When a surface Al atom (bonded to 3 O and F, and to F of the adsorbate; 3.2 Å below the adsorbate-free surface's top heavy atom) beside reacted F2 (split into 2 × F (on Al)) on Al2O3 (amorphous, 7.2 surface F per nm²) (at a coverage of 0.90/nm²) is calculated with r2SCAN+rVV10 (remark: one small patch, and a learned potential made the glass; the surface is metastable, as it has a lower form; other products may be lower), the shortest bond length Al-O is 1.70 Å, the longest bond length Al-O is 1.86 Å, the bond length Al-F is 1.75 Å and the bond length Al-F (to the adsorbate) is 1.78 Å.